cubic In2O3, substitutional carbon impurity at the oxygen site (C_O), charge +4, atom: O with 1 C at 1.29 Å and 2 In at 2.23 to 2.34 Å, 1.3 Å from the defect by r²SCAN ΔSCF (remark: such values missed their lab check; metastable, as the same atoms form a lower defect) => ΔBE(O 1s) vs. defect-free bulk 4.38 eV, initial-state component of the oxygen 1s XPS chemical shift, referenced to the defect-free host 3.82 eV, final-state relaxation contribution to the O 1s BE shift from the perfect-lattice value 0.56 eV
amorphous InGaO_x (In/Ga = 3/1), O atom (neighbours Ga at 1.98 Å (which has 4 O), In at 2.18 Å (5 O), In at 2.27 Å (4 O), In at 2.53 Å (6 O); 2.58 Å from the defect) at an O vacancy holding one H (charge +1; as H on metal; the missing O was bonded to 1 In and 2 Ga; nearest metals Ga at 2.1 Å, In at 2.3 Å, Ga at 2.7 Å, Ga at 3.3 Å and In at 3.5 Å) by r²SCAN ΔSCF (remark: not checked against measurements; a learned potential made the glass; without the cell's charged background, about 0.2 eV higher per unit of positive charge) => ΔBE(O 1s) relative to the O mean in the defect-free film -0.18 eV
bare hexagonal La2O3(0001) surface, O atom (in CH3O; bonded to C, and to 3 La of the surface; accepting an H bond from O) of reacted MeOH (split into CH3O (on La) and H (on La and O)), coverage 0.83 × 10¹⁴ cm⁻² by r²SCAN ΔSCF on r²SCAN+rVV10 geometries (remark: its lab check passed, but had no case like this; the substrate's O line converged slowly; other products may be lower; a little less sure, as it converged slowly) => O 1s chemical shift referenced to the substrate's own O 1s line 1.89 eV, O 1s final-state shift vs. the substrate line 1.12 eV
HfO2/SiO2 on Si(001) (model 2), O atom (bonded to 1 Si at 1.62 Å and 2 Hf at 2.18 to 2.31 Å; 0.1 Å into the amorphous SiO2 from the SiO2/HfO2 interface nearest the channel's lower face) in a stack by PBEsol ΔSCF on HSE06 geometries (remark: atoms' shifts narrowly missed their lab check; one small model of the interface) => O 1s core-level shift relative to the mean binding energy inside the amorphous SiO2 on the channel's top face -0.74 eV, O 1s core-level shift in the initial-state approximation, relative to the average for atoms inside the amorphous SiO2 covering the top face of the channel -0.17 eV, final-state contribution to the O 1s core-level shift relative to the mean line inside the amorphous SiO2 on the upper face of the channel -0.57 eV
a-InGaZnO (In:Ga:Zn = 4:2:3), O atom (neighbours Ga at 1.82 Å (which has 4 O), In at 2.06 Å (5 O), In at 2.15 Å (5 O)), melt-quench model no. 4, without defects by LAK ΔSCF on r²SCAN geometries (remark: not checked against measurements; a learned potential made the glass) => ΔBE(O 1s) relative to the O mean in the defect-free film 0.09 eV
clean (110) surface of RuAl, O atom (bonded to S) of intact adsorbed SO2, coverage 1.00 × 10¹⁴ cm⁻² by RPBE ΔSCF on r²SCAN+rVV10 geometries (remark: not checked against measurements) => ΔEB(O 1s) relative to S-bonded O in SO2 gas with the surface's pre-adsorption work function added -5.22 eV
junction of amorphous HfO2 and amorphous SiO2 between TiN(001) slabs with its oxygen content raised by 1.7 atoms per square nanometer, O atom (bonded to 3 Hf at 2.05 to 2.25 Å; 2.9 Å from the defect's centre; 4.3 Å into the amorphous HfO2 from the electrode's outer plane) at interstitial O (2.0 Å into the amorphous HfO2 from the electrode's outer plane) in a stack by PBEsol ΔSCF on r²SCAN geometries (remark: atoms' shifts narrowly missed their lab check; one small model of the interface; includes a wider rearrangement of the stack; atoms move off their sites) => O 1s core-level shift (CLS) referenced to the same atom in the defect-free cell -0.18 eV, initial-state contribution to the O 1s core-level shift relative to the same atom without the defect -0.45 eV, screening part of the defect-induced O 1s core-level shift (same atom, with vs. without the defect) 0.27 eV
monoclinic ZrO2(-111) hydroxylated to 4.5 bridged OH groups/nm², O atom (in HO2; bonded to H and O, and to Zr of the surface; donating an H bond to O) of reacted H2O2 (split into HO2 (on Zr) and H (on O)), coverage 0.75 × 10¹⁴ cm⁻² by r²SCAN ΔSCF on r²SCAN+rVV10 geometries (remark: not checked against measurements; other products may be lower; less sure, as electrons probably drifted into a level that the hole pulls down) => O 1s core-electron binding energy shift (ΔCEBE) from the O with bonded neighbours H and O in H2O2 vapour -2.87 eV, final-state (screening) part of the O 1s shift (relative to O bonded to H and O in gaseous H2O2) -3.10 eV